DFT results

[r2SCAN] an extra F atom in amorphous Ti42Si8N50, in one cell, at the most stable site, with nearby atoms Si 1.69, Ti 2.29, N 2.55 Å away (remark: a most stable site has a host atom moved to another place, and a lower one may have been missed; a learned potential made the glass): vibrational frequency of F in the fixed host (lowest of three modes) = 198 cm⁻¹, vibrational frequency of F in the fixed host (middle of three modes) = 290 cm⁻¹, vibrational frequency of F in the fixed host (highest of three modes) = 519 cm⁻¹
[r²SCAN+rVV10] MoCl5 adsorbed on hydroxylated wurtzite ZnO(0001), with 5.6 bridging OH per nm², coverage 0.92 per nm², intact (remark: partly dissociated, with a bond stretched by over 18%; the slab has an unscreened polarization field; at best metastable, as a reacted form is lower in r2SCAN+rVV10; a bond of the surface opens): net Bader charge on the adsorbate = -0.58 e, vacuum level shift on adsorption = 2.59 eV, magnitude of the adsorbate's Hirshfeld spin moment = 1.04 μB
[r2SCAN] V-doped SnO2 (P42/mnm, 4.17% of Sn sites substituted, 1.1×10²¹ cm⁻³), periodic array of neutral dopants, at the undoped r2SCAN lattice, site symmetry mmm (remark: not checked against measurements): mean nearest-neighbor distance of V = 1.965 Å, shortest nearest-neighbor distance of V = 1.951 Å, longest nearest-neighbor distance of V = 1.972 Å, displacement of V from the lattice site = 0.00 Å, magnetic moment per dopant = 1 μB, mean nearest-neighbor distance of the replaced atom in the undoped host = 2.064 Å
[r²SCAN+rVV10] Co substituting for Al at the coincidence interface of Al-terminated θ-CuAl2(001) with two sheets of graphene, interfacial area of 1.08 nm² per solute, 3:20 surface-cell matching, rotated 15°, strains of 3.5% and -0.4% applied to the graphene (remark: not checked against measurements; an idealized interface, with no sites tried inside the graphene): segregation energy from a substitutional site in bulk CuAl2 (negative if bound) (most stable site) = -0.17 eV
[harmonic transition-state theory on rev-vdW-DF2] scission of surface-bound IrCl(CO)3 into surface-bound IrCl(CO)2 and CO on Ir(111) predosed with B to 21.3 atoms/nm², supercell area of 1.03 nm² (remark: this method missed its lab check on clean surfaces' barriers; the barrier may be too high, as the path starts above the reactants' lowest state; the search may have missed a lower arrangement of the layer; may be too fast, as any rise to the separated fragments isn't counted): log10 of the reaction probability per collision from the gas (300 °C) = 0.0
[r2SCAN] cubic scandium(III) oxide, F atom occupying an O lattice site, overall spin moment 1 μB when the defect charge is 0, 0 μB when it is -1 (remark: one charge would lose its carrier to a band; this method missed its lab check): transition level above valence band (0/-1) = 4.56 eV, transition level below conduction band (0/-1) = -0.12 eV
[RPBE//r²SCAN+rVV10] fluorinated α-Al2O3 (0001) surface with an F coverage of 10.2 nm⁻², reaction Al(Me2amd)3* → Al vacancy + Al(Me2amd)3(g) (Me2amd = N,N'-dimethylacetamidinate) at a top Al atom (originally bonded to 3 F and 3 O), restructured surface, 1.37 nm² supercell (remark: not checked against measurements; a state may be metastable; the surface has many rebuilt forms, and lower ones may exist): desorption energy of the etch product = 1.13 eV
[r2SCAN] ZnO:As (P63mc, [As] = 1.2×10²¹ cm⁻³, 2.78% of Zn sites), neutral-dopant supercell, cell held at the pristine r2SCAN lattice, mirror-only site symmetry, spin-orbit coupling omitted (remark: not checked against measurements): calculated band gap of the undoped host = 1.232 eV